With rev-vdW-DF2, we obtain for the reaction dmap* → CH3N(CH3)CH2C(CH3)O* + H* on Ni-terminated δ-Ni2Si(100) (axes b < a < c) (dmap: 1-dimethylamino-2-propoxide) (remark: this method missed its lab check) an activation energy from the adsorbed reactant of 1.10 eV.
With HSE06 ΔSCF on r2SCAN geometries, we obtain for low-density a-InGaZnO4 (ρ = 5.24 g/cm³) (defect-free) (remark: such values missed their lab check; a learned potential made the glass) a change in the mean binding-energy difference O 1s less Ga 2p (relative to crystalline β-Ga2O3, mean over 8 quenched samples) of -0.23 eV, a change in the mean binding-energy difference O 1s less Ga 2p (relative to crystalline β-Ga2O3, lowest of 8 quenched samples) of -0.31 eV, a change in the mean binding-energy difference O 1s less Ga 2p (relative to crystalline β-Ga2O3, highest of 8 quenched samples) of -0.13 eV, a 1σ scatter of the shift in mean BE(O 1s) − mean BE(Ga 2p) over 8 quenched structures of 0.06 eV, a change in the mean binding-energy difference O 1s less In 3d (relative to crystalline In2O3, mean over 8 quenched samples) of 0.13 eV and a change in the mean binding-energy difference O 1s less In 3d (relative to crystalline In2O3, lowest of 8 quenched samples) of -0.02 eV.
Calculations on a Cl atom (bonded to Al; accepting 2 H bonds from N) of intact adsorbed AlMe2Cl on amorphous Si3N4 with 4.3 NH2 and 4.3 NH per nm² (coverage 0.86 per nm²) with HSE06 ΔSCF on r2SCAN+rVV10 geometries (remark: not checked against measurements; one small patch, and a learned potential made the glass; the surface is metastable, as it has a lower form) yield a core-level Cl 2p3/2 binding-energy shift (relative to Cl bonded to Al in gaseous AlMe2Cl) of -2.63 eV.
With PBEsol ΔSCF on r2SCAN+rVV10 geometries, we obtain for an N atom (in C6H17N2OZr; bonded to 2 C and Zr) of the adsorbed product of the step O-Zr(NEtMe)3* + H2O → O-Zr(NEtMe)2(OH)* + HNEtMe (earlier: Zr(NEtMe)4 binds at O-H and loses NEtMe as HNEtMe) on hydroxylated monoclinic ZrO2(-111), with 4.5 bridging OH per nm² (coverage 0.75 per nm²) (remark: its lab check passed, but had no case like this; the product may have lower forms) an EB(N 1s) (adsorbate-free surface E_vac = 0, calibrated to one experimental line) of 402.54 eV.
With r2SCAN+rVV10//rev-vdW-DF2, we obtain for HCOO* on Mo(110) (1.12 nm² cell) an E_f/adsorbate (mean) at 11.6 per nm², gas references H2O, CH4 and H2 of 1.15 eV.
With DD-RSH-CAM, we obtain for Ag_{i} in rutile (titanium dioxide) a shortest Ag–O separation, defect charge +3 of 1.89 Å and a shortest Ag–O separation, defect charge +1 of 2.10 Å.
Calculations on H atom transfer from adsorbed SiH2Cl to the Si-terminated C54-TiSi2(111) surface, leaving SiHCl* with r2SCAN+rVV10//rev-vdW-DF2 (remark: the same calculation in rev-vdW-DF2 missed its lab check) yield an activation energy from the adsorbed reactant of 0.21 eV.
Calculations on Co_{i} in m-hafnium oxide (net spin 1 μB at charge +2 and 2 μB at charge +1) with HSE (remark: a lower electronic state was found; the host also self-traps holes; such barriers missed their lab check, and real ones can be far lower) yield a classical barrier for hole capture at charge state +1 (configuration-coordinate diagram) of 0.63 eV and a hole capture barrier from Marcus theory (initial charge state +1) of 0.57 eV.
Calculations on a (001)-oriented surface of rhodium silicide (RhSi) in Pnma, no. 62 (outer planes as cut: Si/Si/Rh/Rh at depths of 0.0/0.7/1.7/2.3 Å, axes: 5.6 × 3.1 × 6.4 Å) with r2SCAN+rVV10//rev-vdW-DF2 (remark: not checked against measurements) yield an E_surf (at mid-range chemical potentials) of 2.58 J/m^2.
With r2SCAN ΔSCF on r2SCAN+rVV10 geometries, we obtain for an In atom (in C5H14InO; bonded to 2 C and O, and to O of the surface) of reacted InMe2(OiPr) (turned into C5H14InO (with H from the slab, on O)) on (101) surface of α-cristobalite SiO2 with a single-silanol density of 4.9 nm⁻² (coverage 0.61 per nm²) (remark: not checked against measurements; other products may be lower) a core-level In 3d5/2 binding-energy shift (relative to In bonded to O and 2 C in gaseous InMe2(OiPr)) of -0.26 eV, an initial-state part of the In 3d5/2 shift (relative to In bonded to O and 2 C in gaseous InMe2(OiPr)) of 0.33 eV and a final-state (screening) part of the In 3d5/2 shift (relative to In bonded to O and 2 C in gaseous InMe2(OiPr)) of -0.59 eV.
Calculations on Si(nPr)(OMe)3 adsorbed on bare Ru(0001) (coverage 0.63 per nm², intact) with r2SCAN+rVV10 yield a closest bonding distance of adsorbate O to surface Ru of 2.24 Å, a largest change in Si-O bond length on adsorption of 0.033 Å, a largest change in C-O bond length on adsorption of 0.026 Å and a largest change in Si-C bond length on adsorption of -0.012 Å.
Calculations on the Ca + Sn system (two neutral atoms in free space) (lowest electronic state found, the interaction energy over the bare nuclei's repulsion) with scalar-relativistic r2SCAN (remark: not checked against measurements) yield a screening function at r = 2 Å of 0.000487, a screening function at r = 2.2 Å of 0.000165, a screening function at r = 2.4 Å of -7.13e-05 and a screening function at r = 2.6 Å of -0.000233.
Calculations on the band of the bend of SiH bonded to three Si (2 modes per cell) at the reacting site after the step SiH4(g) → SiH3* + H* (at neighbouring atoms of two dimers in one row (bare Si and bare Ge)) on clean Si(001)-2×1 (2.4 nm² cell) with r2SCAN+rVV10 (remark: not checked against measurements; this method's intensities are noisy on Si and Ge, and weak ones by twofold or more; the product may have lower forms) yield an IR intensity per cell from the dynamic dipole normal to the surface of 0.2 km/mol.
Calculations on Ga-doped wurtzite AlN with Ga on 83.3% of cation sites (stress-free, one quasi-random Ga40Al8N48 cell, uniform polarization reversal through the layered hexagonal structure) with DFT-LDA (remark: the same calculation in r2SCAN+rVV10 missed its lab check; real films switch at far lower fields) yield an ideal coercive field from the steepest point of the switching energy profile, forward of 42.2 MV/cm and an intrinsic coercive field from the maximum slope of the switching path, backward of 42.1 MV/cm.
Calculations on a free-standing 0.72 nm thick (100) film of nickel monoaluminide (NiAl) in Pm-3m, no. 221 (5 atomic layers, both faces Al-terminated, with 6.1 Cl atoms/nm² adsorbed in an ordered layer on the top face) with PBEsol on rescaled r2SCAN geometries (remark: this method missed its lab check on elements' work functions) yield an average work function of the top and bottom surfaces of 4.70 eV.
With r²SCAN, we obtain for substitutional F on the O site in amorphous In-Ga-O (In:Ga = 1:1) (charge +1, as a fluoride ion, with F bonded to Ga at 1.94 Å, In at 2.28 Å, In at 2.30 Å) (remark: a learned potential made the glass) a highest harmonic vibrational frequency of the defect atoms (host fixed) of 398 cm-1 and a net atomic charge of that F from Bader analysis of -0.79 e.
With HSE06 on r2SCAN+rVV10 geometries, we obtain for antipolar Pbca-ZrO2 with 3.12% of the host cations replaced by barium and 1.56% of the oxygen sites left vacant to compensate (clamped to the polar phase's (001) plane at 0% biaxial strain, in its own lowest orientation, one quasi-random Zr31BaO63 cell) (remark: not checked against measurements) an energy relative to the polar o-phase (Pca2_1) film of -7.9 meV per formula unit.
Calculations on the reaction TiCp(NH)* → TiCpN* + H* on N/Ti-terminated TiN(100) with harmonic transition-state theory on r2SCAN+rVV10//rev-vdW-DF2 (remark: the same calculation in rev-vdW-DF2 missed its lab check on barriers; the barrier may be too low, as DFT didn't follow the whole path) yield a log10(kf/s⁻¹) at 200 °C of 1.5, a log10(kf/s⁻¹) at 300 °C of 3.4, a log10(kf/s⁻¹) at 400 °C of 4.8 and a log10(k_rev/s⁻¹) at 300 °C, per site at unit coverages of 10.5.
With DD-r2SCAN + one-dimensional multiphonon theory with HSE06 coupling, we obtain for Ru_{i} in alpha-alumina (net spin 0 μB at charge +2 and 1 μB at charge +1) (remark: the carrier changes its orbital on the way; from an extrapolated curve; depends on where the coupling is taken; such values missed their lab check badly, and real capture can be far faster) an electron-capture cross section of the +2 charge state at room temperature, direct multiphonon process of 4.2e-17 cm².
With r2SCAN ΔSCF on r2SCAN+rVV10 geometries, we obtain for a C atom (in C3H5O2; bonded to 2 H and 2 C) of reacted EtCOOH (split into C3H5O2 (on Ta) and H (on Ta)) on uncovered, distorted (100) face of TaN in its cubic phase (coverage 0.65 per nm²) (remark: not checked against measurements; the thin slab distorts; the surface is metastable, as it has a lower form; the slab is probably too thin, so it may be 0.4 eV off; other products may be lower) an initial-state part of the C 1s shift (relative to C bonded to 2 H and 2 C in gaseous EtCOOH, after adding the adsorbate-free surface's work function) of -0.03 eV.
Calculations on an O vacancy (charge +1; the missing O was bonded to 2 In and 2 Zn; nearest metals Zn at 1.8 Å, Zn at 1.9 Å, In at 2.0 Å, In at 2.4 Å and Ga at 3.7 Å) in amorphous indium gallium zinc oxide with an atomic ratio of In:Ga:Zn = 2:1:1 with r²SCAN (remark: not checked against measurements; a learned potential made the glass; it may ionize in a larger cell; this form is never the stable one in HSE06) yield an rms EPR linewidth ΔB_rms (whole pattern, In, Ga and H hyperfine structure) of 201.8 mT, a square root of the second central moment of the full EPR spectrum due to In, Ga and H hyperfine interactions without the nucleus contributing most of 48.1 mT and a fractional spin participation ratio in a supercell of approximately 170 atoms of 0.100.
With transition-state theory on rev-vdW-DF2//r2SCAN+rVV10, we obtain for H2 adsorbed on bare Ir(111) (1.02 nm² cell, gas at 10 Pa) (remark: this method missed its lab check on desorption) a log10 θeq of the intact molecule at 250 °C, neglecting reactions of -6.3.
Calculations on the gas-phase dissociative ionization e⁻ + InH2(AsH3) → InH2⁺ + AsH3 + 2 e⁻ with CCSD(T)//ωB97X-D3(BJ) (remark: not checked against measurements) yield a thermochemical threshold Eth(0 K) of 6.92 eV.
Calculations on Si–O bond cleavage in Si(OSiH3)2F-OSiH3 (a cluster model of SiO2) by HF2⁻ in aqueous solution (3 further explicit waters, etchant at 1 mol/L, associative path) with ωB97M-V/SMD//B3LYP-D4 (remark: this method missed its lab check; B3LYP-D4 and ωB97M-V disagree, so the saddle may be misplaced) yield a largest free energy barrier at 25 °C measured from the reactants or any preceding minimum of 44.5 kJ/mol, a log10 of the Eyring rate constant per bond (s⁻¹) at 25 °C and 1 M etchant of 5.0 and a log_10 of the per-bond second-order Eyring rate constant (M⁻¹ s⁻¹) at 25 °C in the dilute limit of 5.0.
With r2SCAN+rVV10, we obtain for a single molybdenum adatom on Co(0001) whose surface layer is a quarter Ir (remark: not checked against measurements; functionals disagree on its spin; the added element's arrangement is assumed) a surface migration energy by the hopping mechanism, easiest direction of 0.247 eV.
With rev-vdW-DF2 with HSE06 band edges, we obtain for Br on Se's site in As2Se3 in C2/m (on the 4i site with 3 As neighbours at a mean 2.62 Å, with the pure elements as reservoirs) (remark: not checked against measurements) a formation energy with the Fermi level at midgap of -0.25 eV and a ground-state defect charge for EF − EV = Eg/2 of 1 e.
Calculations on interstitial H near the interface of SiO2 on the polar faces of 4H-SiC (0.3 Å into the amorphous SiO2 from interface 2, the C face, (000-1), of 4H-SiC against SiO2, bonded to 1 C + 1 Si at charge +1, bonded to 1 Si at charge -1, Fermi level at the VBM of 4H-SiC, against H2 molecules) with HISS (remark: one site in one model; not checked against measurements) yield an E_f (q = +1) of 0.03 eV and an E_f (q = 0) of 1.87 eV.
With r2SCAN+rVV10, we obtain for perovskite BaTiO3 with 4 Zr for Ti in 8 formula units (one quasi-random cell, stress-free, space group Cc) (remark: not checked against measurements) an effective CN of Ti atoms of 4.9, a largest titanium shift from the ideal position of 0.18 Å, an average Zr bond length of 2.086 Å, a min. Zr bond length of 2.041 Å, an effective CN of Zr atoms of 5.9 and a largest zirconium shift from the ideal position of 0.05 Å.
Calculations on the recoil ejection of Cl from the surface of clean Cu(111) surface after addition of 4.6 Cl/nm² (kick along the outward normal to the Cl atom, which has 3 Cl-Cu bonds to the surface and is outermost, 0.66 nm² cell at 0 K) with r2SCAN molecular dynamics (remark: not checked against measurements) yield an estimated asymptotic outward kinetic energy of Cl for an initial recoil energy of 3.74 eV of 0.14 eV and an estimated asymptotic outward kinetic energy of Cl for an initial recoil energy of 5.138 eV of 1.58 eV.
Calculations on Gd-doped wurtzite AlN with Gd on 8.33% of cation sites ((0001) film at +1% biaxial strain, one quasi-random Al44Gd4N48 cell) with DFT-LDA (remark: not checked against measurements) yield a clamped static relative permittivity perpendicular to the c axis of 9.05 and a clamped static relative permittivity along the c axis of 11.02.
With r2SCAN+rVV10, we obtain for an Zn adatom on suspended graphene with a V4 vacancy (a C atom plus its three nearest neighbours) (at the transition state for passing through) (remark: a lower path may be missing) an atom–sheet distance, measured from the sheet's mid-plane of 1.24 Å, an electrons lost by Zn according to Bader charge analysis of 0.78 e, a minimum Zn–C separation of 1.89 Å and a ΔE_def(sheet) of 2.01 eV.
With CCSD(T)//ωB97X-D3(BJ), we obtain for non-resonant production of the fragment ion pair Co⁺ + O2CH⁻ by electron impact on gaseous Co(O2CH) (remark: not checked against measurements) a thermochemical threshold Eth(0 K) of 8.12 eV.